HISS run on an O vacancy with added N near the interface of amorphous Al2O3 on bixbyite In2O3(001), 2.4 Å into the bixbyite In2O3 from interface 1 (remark: one site in one model; a metastable level in HSE06; the defect moves or rebonds away from this site; includes a wider rearrangement of the stack; the same calculation in HSE06 missed its lab check) finished: ε(+3/+2) − E_VBM of bixbyite In₂O₃ = 2.78 eV